{"compound": "Sn2Ag4Au3", "space_group": "C2/m", "system": "Vac_Au^{0} defect (next to 6 Ag, 3 Au and 3 Sn), 36-atom host supercell, chemical potentials taken from the elemental phases", "method": "HSE06", "remark": "doubtful: it includes the strain energy of another functional's geometry", "E_form [eV]": 0.46}
{"compound": "In3Pd2Ca2", "system": "(110) film, ca. 8 Å thick, in the ordered crystal's own setting", "method": "r2SCAN", "work function [eV]": 3.17}